Calculated properties

## Ir-substituted (Al site) asymmetric 52.2° Σ75 (3 -4 0)/(2 -11 10) boundary in IrAl (CsCl type), most stable configuration found, antisite areal density 1.49 nm⁻²
r²SCAN results
remark: not checked against measurements; a lower structure may exist
average segregation energy per antisite atom relative to a substitutional site in bulk IrAl (negative if bound): -2.32 eV